DFT results

At the DFT (PBEsol) level, MgZn5S3Se3 (space group No. 156) (+2.4% biaxial strain parallel to (0001), zero out-of-plane strain) shows an energy relative to the unstrained structure of 11.43 meV per atom and an average in-plane stress (σxx + σyy)/2 (tensile > 0) of 3.394 GPa.
At the PET-OMAD-S (machine-learned potential) level, Be4Si3CN8 (space group No. 5) ([001] axis strained uniaxially by -1.2%) shows an energy relative to the unstrained structure of 1.697 meV per atom and a σ_uniaxial (tensile > 0) of -5.637 GPa.
At the WC level, orthorhombic perovskite potassium niobate (+2.4% biaxial strain parallel to (001), zero out-of-plane strain) shows an energy relative to the unstrained structure of 16.99 meV per atom and an average in-plane stress (σxx + σyy)/2 (tensile > 0) of 8.228 GPa.
At the mBEEF level, β1-Cu3Al ([001] axis strained uniaxially by +1%) (remark: doubtful: the k-mesh, or the interpolation on it, may be too coarse) shows an energy relative to the unstrained structure of 0.176 meV per atom and a σ_uniaxial (tensile > 0) of -0.013 GPa.
According to DFT (PBEsol), BSi2P (space group No. 122) ([100] axis strained uniaxially by -1.2%) has an energy relative to the unstrained structure of 1.313 meV per atom and a σ_uniaxial (tensile > 0) of -2.166 GPa.
According to DFT (PBEsol), In2AlGaAs2Sb2 (space group No. 6) (ε_biax = -1.5% in the (001) plane) has an energy relative to the unstrained structure of 3.951 meV per atom and an average in-plane stress (σxx + σyy)/2 (tensile > 0) of -1.495 GPa.
At the mBEEF level, MgCu2SiS4 (space group No. 121) (ε_biax = +2.25% in the (001) plane) shows an energy relative to the unstrained structure of 6.368 meV per atom and an average in-plane stress (σxx + σyy)/2 (tensile > 0) of 2.566 GPa.
According to r2SCAN+D4, wurtz-kesterite copper zinc silicon sulfide (ε_biax = -0.75% in the (001) plane) has an energy relative to the unstrained structure of 1.023 meV per atom and an average in-plane stress (σxx + σyy)/2 (tensile > 0) of -1.234 GPa.
According to DFT (PBEsol), Si6GeC5 (space group No. 157) (sheared by +3% between the [1-100] and [0001] axes) has an energy relative to the unstrained structure of 3.778 meV per atom and a shear stress τ of 3.439 GPa.
At the PET-OMat-S+D3(BJ) (machine-learned potential) level, ordered AlP0.5As0.5 (space group No. 160) (+2.25% biaxial strain parallel to (0001), zero out-of-plane strain) shows an energy relative to the unstrained structure of 12.89 meV per atom and an average in-plane stress (σxx + σyy)/2 (tensile > 0) of 4.053 GPa.
According to MS2, InAl2NAs2 (space group No. 119) (ε_biax = +1% in the (001) plane) has an energy relative to the unstrained structure of 1.521 meV per atom and an average in-plane stress (σxx + σyy)/2 (tensile > 0) of 1.326 GPa.
At the r2SCAN meta-GGA level, stannite Cu2ZnSiTe4 (space group I-42m) (+1.5% uniaxial strain along [110], other dimensions held) shows an energy relative to the unstrained structure of 1.817 meV per atom and a σ_uniaxial (tensile > 0) of 1.438 GPa.